gas-phase SiHCl3 activation by RhH(CO)3 through oxidative addition to yield RhH2(SiCl3)(CO)3 by ωB97M-V//ωB97X-D3(BJ) (remark: this method missed its lab check on activation energies) -> H(TS) − H(separated reactants) at 298 K on the singlet (S = 0) surface -11.5 kJ/mol
bixbyite In2O3 (Ia-3), Hf on In's site next to Zn on In's site, charge 0, on the In site with 6 O at 2.13 to 2.23 Å and the In site with 6 O at 2.18 Å by DFT-r2SCAN -> mean Bader charge on 2 O atoms at 1.4 Å from the defect centre -1.31 e, net atomic charge from Bader analysis for one O atom 2.5 Å from the center of the defect -1.28 e, mean Bader charge on 2 O atoms at 2.8 Å from the defect centre -1.30 e, net atomic charge from Bader analysis for one O atom 2.9 Å from the center of the defect -1.33 e, net atomic charge from Bader analysis for one In atom 2.9 Å from the center of the defect 1.94 e, net atomic charge from Bader analysis for one O atom 3.1 Å from the center of the defect -1.32 e